1. unsupported 8-cation-layer slab model of the (110) surface of cubic fluorite CeO₂ (Fm-3m), with 1 × (3 O replaced by 2 N) on each face per 42 Å² cell: HSE06 on r2SCAN+rVV10 geometries (remark: not checked against measurements; the k-mesh can miss a band edge) EA (bulk band edge, mean of both faces) 1.88 eV